{"compound": "an interstitial O2 molecule in amorphous In-Ga oxide (In:Ga = 3:1)", "system": "at a site beside a void where it rests at charge 0 as a triplet O2 molecule, with O bonded to no metal, and O bonded to no metal", "method": "HISS", "remark": "a learned potential made the glass; not checked against measurements, and a related check on crystals missed; one site in one model", "effective U parameter (correlation energy) [eV]": 0.08}
{"compound": "N_O defect in a-In-Ga-Zn-O with a cation ratio of In:Ga:Zn = 2:1:1", "system": "at an O site with original Zn–O bonds of 1.92 and 2.02 Å and In–O bonds of 2.09 and 2.15 Å", "method": "HISS", "remark": "a learned potential made the glass; not checked against measurements, and a related check on crystals missed; a single hole may be bound too weakly; one site in one model", "effective U parameter (correlation energy) [eV]": -0.59}
{"compound": "an N vacancy near the interface of amorphous Al2O3 on amorphous Si3N4", "system": "0.2 Å into the amorphous Si3N4 from interface 2, at a site bonded to 2 Al + 2 Si", "method": "HSE06", "remark": "one site in one model; this method missed its lab check", "effective correlation energy U (negative for negative-U behavior), charge state 0 [eV]": 0.57}
{"compound": "an O vacancy near the interface of Al2O3 on Si(001)", "system": "4.3 Å into the amorphous Al2O3 from interface 1, the upper (001) face of Si against Al2O3, at a site bonded to 3 Al", "method": "TASK", "remark": "one site in one model; includes a wider rearrangement of the stack; not converged with the cell's size; an unsure charge correction; a lower structure may be missing; the same calculation in HSE06 missed its lab check", "effective correlation energy U (negative for negative-U behavior), charge state +1 [eV]": -1.04}
{"compound": "N_O defect in a-In-Ga-Zn-O with a cation ratio of In:Ga:Zn = 4:1:1", "system": "at an O position whose bonds to In were 2.05, 2.18, 2.26 and 2.46 Å long before the defect was created", "method": "DD-PBE0", "remark": "a learned potential made the glass; not checked against measurements, and a related check on crystals missed; a single hole may be bound too weakly; one site in one model", "effective U parameter (correlation energy) [eV]": 0.37}
{"compound": "interstitial O in non-crystalline In-Ga oxide of metal ratio In:Ga = 1:2", "system": "at a site where it rests at charge 0 as a peroxide ion, with O bonded to Ga at 2.01 Å, Ga at 2.10 Å, In at 2.45 Å, and O bonded to Ga at 1.94 Å, In at 2.33 Å", "method": "HISS", "remark": "a learned potential made the glass; not checked against measurements, and a related check on crystals missed; a single hole may be bound too weakly; one site in one model", "effective U parameter (correlation energy) [eV]": -1.14}
{"compound": "Si vacancy near the SiO2/Si(110) interface", "system": "Si side of interface 1, 6.7 Å in, site bound to 4 Si", "method": "r2SCAN", "remark": "one site in one model; a nearby site is lower; a lower state of another sort isn't counted; the same calculation in HSE06 missed its lab check", "effective correlation energy U (negative for negative-U behavior), charge state +1 [eV]": 0.40, "effective correlation energy U (negative for negative-U behavior), charge state -1 [eV]": 0.19, "effective correlation energy U (negative for negative-U behavior), charge state -2 [eV]": 0.73}
{"compound": "N_O defect in a-In-Ga-Zn-O with a cation ratio of In:Ga:Zn = 1:3:2", "system": "O site originally coordinated by two Ga at 1.86 and 1.89 Å and one In at 2.19 Å", "method": "r2SCAN", "remark": "a learned potential made the glass; not checked against measurements, and a related check on crystals missed; a single hole may be bound too weakly; one site in one model; includes a lasting rearrangement of the glass", "effective U parameter (correlation energy) [eV]": -0.58}
{"compound": "near-interface Si dangling bond with two C and one N back-bonds at nitrided SiO2 on 4H-SiC(11-20)", "system": "interface 2, 0.7 Å inside the 4H-SiC", "method": "HISS", "remark": "one site in one model; the same calculation in HSE06 failed its lab check", "effective correlation energy U (negative for negative-U behavior), charge state 0 [eV]": 1.57}
{"compound": "peroxide defect formed by hole self-trapping (charge state +2) in a-In2O3", "system": "average for sites at the top of the valence band", "method": "HSE06 (relaxed in HSE06)", "remark": "a learned potential made the glass; not checked against measurements, and a related check on crystals missed", "effective U parameter (correlation energy) [eV]": -0.50}
{"compound": "near-interface H_i at the GaN(0001)/pseudomorphic Al0.5Ga0.5N interface", "system": "defect 5.3 Å deep in GaN from interface 1, gallium face (0001) in contact with Al0.5Ga0.5N, attached to 1 N when its charge is +1 and 3 Ga when it is -1", "method": "HISS", "remark": "one site in one model; the same calculation in HSE06 missed its lab check", "effective correlation energy U (negative for negative-U behavior), charge state 0 [eV]": -1.92}
{"compound": "N_O defect in a-In-Zn-O (In/Zn = 1/5)", "system": "at an O site with original bond lengths of 2.02, 2.04 and 2.05 Å (Zn–O) and 2.30 Å (In–O)", "method": "HSE06", "remark": "a learned potential made the glass; not checked against measurements, and a related check on crystals missed; a single hole may be bound too weakly; one site in one model", "effective U parameter (correlation energy) [eV]": -0.56}
{"compound": "O-vacancy defect near the Al2O3–In0.5Ga0.5As(001) (cation-terminated) interface", "system": "4.5 Å into the amorphous Al2O3 from interface 2, the lower cation-terminated (001) face of In0.5Ga0.5As against Al2O3, at a site bonded to 3 Al", "method": "TASK", "remark": "one site in one model; a lower structure may be missing; the same calculation in HSE06 missed its lab check", "effective correlation energy U (negative for negative-U behavior), charge state +1 [eV]": -0.05}
{"compound": "self-trapped holes (a peroxide at charge +2) in amorphous In-Zn oxide (In:Zn = 5:1)", "system": "on atoms within a few Å of an O site at the top of the valence band, originally bonded to Zn at 1.97 Å, Zn at 1.99 Å, In at 2.11 Å, In at 2.28 Å", "method": "HISS", "remark": "a learned potential made the glass; not checked against measurements, and a related check on crystals missed; a single hole may be bound too weakly; one site in one model", "effective U parameter (correlation energy) [eV]": -0.99}
{"compound": "oxygen interstitial defect in amorphous In-Ga-Zn oxide of metal composition In:Ga:Zn = 3:2:1", "system": "peroxide-type site, coordination in charge state 0: O_a (Ga 1.86 Å, In 2.18 Å), O_b (Ga 2.16 Å, In 2.17 Å)", "method": "DD-PBE0", "remark": "a learned potential made the glass; not checked against measurements, and a related check on crystals missed; a single hole may be bound too weakly; one site in one model; includes a lasting rearrangement of the glass", "effective U parameter (correlation energy) [eV]": -0.80}
{"compound": "N_O defect in a-In-Ga-O (In/Ga = 2/1)", "system": "at an O position whose bonds to In were 2.14, 2.16, 2.20 and 2.38 Å long before the defect was created", "method": "DD-PBE0", "remark": "a learned potential made the glass; not checked against measurements, and a related check on crystals missed; a single hole may be bound too weakly; one site in one model", "effective U parameter (correlation energy) [eV]": -0.68}
{"compound": "an interstitial O2 molecule in amorphous In-Zn oxide (In:Zn = 2:1)", "system": "at a site beside a void where it rests at charge 0 as a triplet O2 molecule, with O bonded to Zn at 2.18 Å, In at 2.62 Å, and O bonded to In at 2.59 Å", "method": "DD-PBE0", "remark": "a learned potential made the glass; not checked against measurements, and a related check on crystals missed; one site in one model; includes a lasting rearrangement of the glass", "effective U parameter (correlation energy) [eV]": 0.96}
{"compound": "O_i in amorphous InGaZnO4", "system": "site hosting a peroxo group at net defect charge 0, with Ga–O (1.84 Å) and In–O (2.18 Å) bonds to one atom and two Zn–O bonds (1.98, 2.02 Å) to the other", "method": "HSE06 (relaxed in HSE06)", "remark": "a learned potential made the glass; not checked against measurements, and a related check on crystals missed; one site in one model", "effective U parameter (correlation energy) [eV]": -0.69}
{"compound": "an O vacancy near the interface of amorphous Al2O3 on β-Ga2O3(-201)", "system": "1.9 Å into the amorphous Al2O3 from interface 2, at a site bonded to 3 Al", "method": "HISS", "remark": "one site in one model; a lower structure may be missing; the same calculation in HSE06 missed its lab check", "effective correlation energy U (negative for negative-U behavior), charge state +1 [eV]": -1.18}
{"compound": "N_O defect in a-Ga-Zn-O (Ga/Zn = 1/2)", "system": "O site originally coordinated by two Ga at 1.86 and 1.87 Å and one Zn at 2.00 Å", "method": "HSE06", "remark": "a learned potential made the glass; not checked against measurements, and a related check on crystals missed; a single hole may be bound too weakly; one site in one model", "effective U parameter (correlation energy) [eV]": -0.13}
{"compound": "N_O defect in a-In-Ga-O (In/Ga = 1/5)", "system": "site: O, original bonds: O–Ga 1.85 Å, O–Ga 1.90 Å, O–Ga 1.91 Å", "method": "HSE06 (relaxed in HSE06)", "remark": "a learned potential made the glass; not checked against measurements, and a related check on crystals missed; one site in one model", "effective U parameter (correlation energy) [eV]": -0.54}
{"compound": "interstitial H near the interface of amorphous Hf0.5Zr0.5O2 on amorphous SiO2", "system": "1.3 Å into the amorphous SiO2 from interface 1, bonded to 1 O at charge +1, bonded to 1 Si at charge -1", "method": "HISS", "remark": "one site in one model; the H stays a proton, with its electrons on the stack's own atoms; its depth differs with its charge; the same calculation in HSE06 missed its lab check", "effective correlation energy U (negative for negative-U behavior), charge state 0 [eV]": -2.93}
{"compound": "vacant O site near the boundary between non-crystalline HfO2 and non-crystalline In3GaZn2O8", "system": "0.4 Å from interface 1 in a-HfO2, coordinated by 2 Hf, 1 In and 1 Zn", "method": "HSE06", "remark": "one site in one model; includes a wider rearrangement of the stack; not converged with the cell's size; a lower structure may be missing; this method missed its lab check", "effective correlation energy U (negative for negative-U behavior), charge state +1 [eV]": -0.83}
{"compound": "interstitial oxygen close to the interface of o-HfO2(100) with amorphous SiO2", "system": "1.3 Å into the amorphous SiO2 from interface 1, bonded to 1 O + 1 Si at charge 0, bonded to 1 Hf + 1 Si at charge -2", "method": "HSE06", "remark": "one site in one model; this method missed its lab check", "effective correlation energy U (negative for negative-U behavior), charge state -1 [eV]": -1.27}